Calculated properties

Calculations on Sc4GeAs2Se (space group P2/m) with r2SCAN yield a mean Bader charge (Sc) of 1.64 e, a mean Bader charge (Ge) of -1.76 e, a mean Bader charge (As) of -1.71 e and a mean Bader charge (Se) of -1.40 e. With r2SCAN+rVV10, we obtain for RhGeS3 (space group P2_1/m) a mean Bader charge (Rh) of 0.60 e, a mean Bader charge (Ge) of 1.10 e and a mean Bader charge (S) of -0.56 e. Calculations on NbRhZn (space group P-62m) with r2SCAN yield a mean Bader charge (Nb) of 1.08 e, a mean Bader charge (Rh) of -1.05 e and a mean Bader charge (Zn) of -0.03 e. Calculations on Na2Pb3PuSe6 (space group C2/m) with r2SCAN+rVV10 yield a mean Bader charge (Na) of 0.85 e, a mean Bader charge (Pb) of 0.97 e, a mean Bader charge (Pu) of 1.80 e and a mean Bader charge (Se) of -1.07 e. Calculations on Mg8Ir2Ag (space group C2/m) with r2SCAN yield a mean Bader charge (Mg) of 1.46 e, a mean Bader charge (Ir) of -4.42 e and a mean Bader charge (Ag) of -2.88 e. Calculations on Ba2BiSe4 (space group Pbam) with r2SCAN+rVV10 yield a mean Bader charge (Ba) of 1.43 e, a mean Bader charge (Bi) of 1.17 e and a mean Bader charge (Se) of -1.01 e. Calculations on Ca4MgAl2 (space group R-3m) with r2SCAN yield a mean Bader charge (Ca) of 1.25 e, a mean Bader charge (Mg) of 0.34 e and a mean Bader charge (Al) of -2.66 e. With r2SCAN+rVV10, we obtain for C14H16N2OPd (space group P-1) a mean Bader charge (N) of -1.28 e, a mean Bader charge (H) of 0.05 e, a mean Bader charge (Pd) of 0.52 e, a mean Bader charge (C) of 0.18 e and a mean Bader charge (O) of -1.25 e. Calculations on Y3InO (space group P4/nmm) with r2SCAN yield a mean Bader charge (In) of -2.11 e and a mean Bader charge (O) of -1.55 e. Calculations on KPdF4 (space group Cmcm) with r2SCAN yield a mean Bader charge (K) of 0.92 e, a mean Bader charge (Pd) of 1.62 e and a mean Bader charge (F) of -0.63 e. Calculations on Fr2Fe3S4 (space group Ibam) with r2SCAN+rVV10 yield a mean Bader charge (Fr) of 0.80 e, a mean Bader charge (Fe) of 0.97 e and a mean Bader charge (S) of -1.13 e. With r2SCAN, we obtain for Y3Mg2Pd4 (space group C2/m) a mean Bader charge (Y) of 1.65 e, a mean Bader charge (Mg) of 1.43 e and a mean Bader charge (Pd) of -1.95 e. With r2SCAN+rVV10, we obtain for LaAgSn2Te4 (space group P2/m) a mean Bader charge (Ag) of 0.26 e, a mean Bader charge (La) of 1.68 e, a mean Bader charge (Sn) of 0.74 e and a mean Bader charge (Te) of -0.86 e. With r2SCAN, we obtain for Y2CoIn8 (space group P4/mmm) a mean Bader charge (Y) of 1.46 e, a mean Bader charge (Co) of -0.48 e and a mean Bader charge (In) of -0.31 e. With r2SCAN+rVV10, we obtain for Sm3Au3Sb4 (space group I-43d) a mean Bader charge (Sm) of 1.66 e, a mean Bader charge (Au) of -1.11 e and a mean Bader charge (Sb) of -0.42 e. Calculations on La2AgZn4Si3 (space group P-4m2) with r2SCAN yield a mean Bader charge (La) of 1.49 e, a mean Bader charge (Ag) of -0.56 e, a mean Bader charge (Zn) of -0.04 e and a mean Bader charge (Si) of -0.76 e. With r2SCAN, we obtain for Mn5Ga3 (space group Cmmm) a mean Bader charge (Mn) of 0.25 e and a mean Bader charge (Ga) of -0.42 e. Calculations on Y7Rh2Pd2 (space group Imm2) with r2SCAN yield a mean Bader charge (Y) of 1.39 e, a mean Bader charge (Rh) of -2.72 e and a mean Bader charge (Pd) of -2.16 e. With r2SCAN+rVV10, we obtain for C3H4N9O3Rb (space group P-1) a mean Bader charge (Rb) of 0.90 e, a mean Bader charge (C) of 0.94 e, a mean Bader charge (O) of -0.73 e, a mean Bader charge (N) of -0.34 e and a mean Bader charge (H) of 0.37 e. With r2SCAN, we obtain for BaCaSi (space group P-62m) a mean Bader charge (Ba) of 1.12 e, a mean Bader charge (Ca) of 1.29 e and a mean Bader charge (Si) of -2.41 e. Calculations on LaMgAgAu (space group F-43m) with r2SCAN yield a mean Bader charge (La) of 1.48 e, a mean Bader charge (Mg) of 1.41 e, a mean Bader charge (Ag) of -1.15 e and a mean Bader charge (Au) of -1.74 e. With r2SCAN+rVV10, we obtain for C21H16Cl2O (space group P-1) a mean Bader charge (C) of 0.03 e, a mean Bader charge (H) of 0.06 e, a mean Bader charge (O) of -1.20 e and a mean Bader charge (Cl) of -0.25 e. With r2SCAN+rVV10, we obtain for BaAg2GaSe4 (space group I222) a mean Bader charge (Ag) of 0.34 e, a mean Bader charge (Ba) of 1.46 e, a mean Bader charge (Ga) of 1.08 e and a mean Bader charge (Se) of -0.80 e. Calculations on Rb4OBrCl (space group Cmcm) with r2SCAN+rVV10 yield a mean Bader charge (Rb) of 0.81 e, a mean Bader charge (O) of -1.51 e, a mean Bader charge (Br) of -0.85 e and a mean Bader charge (Cl) of -0.88 e. With r2SCAN, we obtain for Ti4GaSn (space group C2/m) a mean Bader charge (Ti) of 0.62 e, a mean Bader charge (Ga) of -1.19 e and a mean Bader charge (Sn) of -1.30 e. Calculations on Sr4CuZnW2O12 (space group P4/m) with r2SCAN+U yield a mean Bader charge (Sr) of 1.64 e, a mean Bader charge (Cu) of 1.30 e, a mean Bader charge (Zn) of 1.40 e, a mean Bader charge (W) of 3.16 e and a mean Bader charge (O) of -1.30 e. With r2SCAN+U, we obtain for TaVO4 (space group P2/c) a mean Bader charge (Ta) of 3.02 e, a mean Bader charge (V) of 2.01 e and a mean Bader charge (O) of -1.26 e. Calculations on La2Pt4CuZn3 (space group P-4m2) with r2SCAN yield a mean Bader charge (La) of 1.69 e, a mean Bader charge (Pt) of -1.09 e, a mean Bader charge (Cu) of 0.07 e and a mean Bader charge (Zn) of 0.31 e. Calculations on HfPd2Au2 (space group C2/m) with r2SCAN yield a mean Bader charge (Hf) of 1.91 e, a mean Bader charge (Pd) of -0.40 e and a mean Bader charge (Au) of -0.56 e. Calculations on NaClO4 (space group Pnma) with r2SCAN yield a mean Bader charge (Na) of 0.93 e, a mean Bader charge (Cl) of 3.36 e and a mean Bader charge (O) of -1.07 e. Calculations on Ti6AuZn (space group Pm-3) with r2SCAN yield a mean Bader charge (Ti) of 0.70 e, a mean Bader charge (Au) of -2.53 e and a mean Bader charge (Zn) of -1.67 e. With r2SCAN+rVV10, we obtain for YCuSnSe3 (space group P2_1/m) a mean Bader charge (Y) of 1.92 e, a mean Bader charge (Cu) of 0.30 e, a mean Bader charge (Sn) of 1.04 e and a mean Bader charge (Se) of -1.09 e.